1. cubic aluminium (Fm-3m), Se replacing Al at the peak of the γ-surface path for a 1/6[11-2] displacement on (111): DFT (r2SCAN) d_NN(Se), site closest to fault plane 2.64 angstrom, shortest interatomic distance to Se at a site far from the fault 2.846 angstrom, defect relaxation volume away from the fault, in the bulk-like region 5.8 Å^3